Formula  Symmetry  System  Method  WF [eV]
NbPd<sub>7</sub> (100) surface  I4/mmm  3.9 Å thick  GGA-PBEsol  5.03